DFT results

rev-vdW-DF2 run on ScHBr₂* on Al/Sc-terminated Al₃Sc(111) finished: r(Sc–H) within the adsorbate = 2.06 Å
r2SCAN+rVV10 run on one Sn atom on suspended single-layer 1H-WS₂ with a vacancy cluster of one W plus three nearest-neighbour S atoms, cut from the top face, transition-state structure for through-plane migration across the sheet finished: height above the mid-plane of the sheet = -1.34 Å, Bader charge of Sn = 0.80 e, site-projected moment of Sn (Hirshfeld scheme) = 0.00 Bohr magnetons, net magnetic moment (spin) = 0 Bohr magnetons, minimum Sn–S distance = 2.42 Å, minimum Sn–W distance = 2.65 Å